Computed values

Bi<sub>13</sub>O<sub>20</sub> [P23] was studied in r2SCAN, where its optical permittivity ε<sub>opt</sub> equals 5.93, its frequency of the lowest-lying optical mode equals -55 1/cm and its highest Γ-point phonon frequency including LO–TO splitting equals 650 1/cm.